Computed values

## tetragonal silicon disulfide(110) surface (space group No. 122), 9.5 Å film
HSE06 hybrid DFT results
theoretical VBM–CBM gap: 3.50 eV

## rock-salt TiC (space group Fm-3m)
AM05 results
mean density of states in a window of roughly ±0.4 eV centred on E$_{F}$: 0.160 states/eV per atom

## ordered ScSbSe$_{0.25}$S$_{1.25}$Te$_{1.5}$, atomically thin sheet
r2SCAN meta-GGA results
theoretical VBM–CBM gap: 0.98 eV

## LaY (space group P3m1)
r2SCAN meta-GGA results
a-axis lattice constant: 3.698 angstrom
unit cell dimension c: 11.88 angstrom

## ordered MgSi$_{0.5}$Ge$_{0.5}$P$_{2}$ (space group No. 82)
r2SCAN meta-GGA results
remark: doubtful
electron effective mass: 0.38 mₑ

## MgMnTe$_{2}$ (space group No. 156), neutral Te vacancy (site 6 of 6), 36-atom cell
GGA-PBEsol results
average outward relaxation of the first-neighbor shell around the defect: -0.529 angstrom
largest host-atom relaxation distance: 0.776 angstrom

## ordered Hg$_{0.5}$Zn$_{0.5}$Se$_{0.5}$Te$_{0.5}$(11$\bar{2}$0) surface (space group No. 160), 6.5 Å film
HSE06 hybrid DFT results
theoretical VBM–CBM gap: 1.80 eV

## In3GaN4 (space group Cm), (010) surface, 3.4 Å film
HSEsol results
theoretical VBM–CBM gap: 2.17 eV